Calculated properties

Crystal; Space group; System; Theory; Remark; Result; measured
Hf3GeO8; Amm2; same cell size and shape as Hf3ZrO8; GGA-PBE; doubtful; average distance from each atom to its closest neighbor 1.996 Å; -
tetragonal bismuthyl chloride; -; uniaxially strained by +4.5% along [110], zero transverse strain; PBE+D3(BJ); without LO-TO splitting; highest-frequency Γ mode without LO–TO splitting 446 cm⁻¹; -
Nb-Mo compound NbMo3; P2/m; -; GGA-PBEsol; -; "ρ 10.00 g/cc; average distance from each atom to its closest neighbor 2.727 Å; lattice parameter a 2.749 Å; cell parameter along the b axis 4.460 Å; unit-cell edge length c 5.237 Å; interaxial angle β in the conventional cell 100.2 °"; -
BaCaF2Cl2; R3m; -; GGA-PBEsol; -; cell volume per atom 23 Å^3/atom; -
PbCd4S5 (lead cadmium sulfide); C2/m; -; DFT-LDA; -; cell volume per atom 20 Å^3/atom; -
Ge4SSeTe2; Pm; -; r2SCAN+rVV10; -; ΔH_f -0.1 eV atom⁻¹; -
Ba2TaOsO6 (barium tantalum osmium oxide); P4/mmm; -; r²SCAN; -; ΔH_f -2.6 eV atom⁻¹; -
BiSbSTe2; R3m; (0001) biaxial strain, ε = -1%; DFT-LDA; -; cell volume per atom 28 Å^3/atom; -
In4Se3S; -; sheet; HSE06@PBE; -; computed E_g 2.3 eV; -
zabuyelite (Li2CO3); C2/c; -2.25% biaxial strain in the (100) plane, other dimensions held; GGA-PBEsol; doubtful; m_h* (harmonic average over directions) 4.996 m₀; -
Ti-Ta-Cu compound TiTaCu6; Pmm2; -; PET-MAD-S 1.6 (machine-learned potential); -; cell volume per atom 13 Å^3/atom; -
ScLuO3; R-3c; -; r²SCAN; -; computed direct band gap 3.553 eV; -
TiSn2S5Se; P3m1; -; DFT-LDA; -; cell volume per atom 21 Å^3/atom; -
B6P (boron subphosphide); R-3m; uniaxially strained by +1% along [0001]; HSE; -; computed E_g 3.2 eV; unstrained B6P (boron carbide type, R-3m): band gap = 3.3 eV (300 K, indirect, E perpendicular to c, optical absorption)
Mg2TiSiO6; R3; -; GGA-PBE; -; computed direct band gap 3.416 eV; -
Cs2HfI6 (cesium hexaiodohafnate); Fm-3m; -; GGA-PBEsol; doubtful; m_h* (harmonic average over directions) 0.789 m₀; -
CoPd5Cl2 (cobalt palladium chloride); -; sheet; r²SCAN; -; net spin moment 0.6 μ_B/atom; -
InGa2AlAs4 (indium gallium aluminum arsenide); Cm; uniaxially strained by +1.5% along [001]; PET-OMat-S (machine-learned potential); -; "strain energy 1.581 meV/atom; axial stress under uniaxial loading (tensile positive) 1.342 GPa"; -
Mg3SSe2; P-3m1; -; GGA-PBEsol; -; conduction-band effective mass 0.30 m₀; -
GaBSb2; P-4m2; -; optB88-vdW; without LO-TO splitting; highest-frequency Γ mode without LO–TO splitting 499 cm⁻¹; -
HfZrTiN3; P-6m2; +1% biaxial strain in the (0001) plane, other dimensions held; GGA-PBE; -; "average distance from each atom to its closest neighbor 2.238 Å; shortest Ti–neighbor distance in the first coordination shell 2.210 Å; largest Ti–ligand distance in the first coordination shell 2.215 Å"; -
Y-Pt-Zn compound YPtZn; I4mm; under +1.5% shear between [001] and [100]; GGA-PBE; -; "density of electronic states g(E) within roughly 0.2 eV on either side of the Fermi level 0.444 states/eV per atom; Fermi-surface average of v_F 5.246 10⁵ m/s; strain energy 0.252 meV/atom; shear stress 0.386 GPa"; -
PdPtSi (palladium platinum silicide); P-62m; -; PET-OMat-S (machine-learned potential); -; lowest optical-branch frequency at the BZ center (negative for an imaginary mode) 42.57 cm⁻¹; -
GeSnO4; Cmmm; -; GW (G₀W₀@PBE); -; computed direct band gap 2.663 eV; -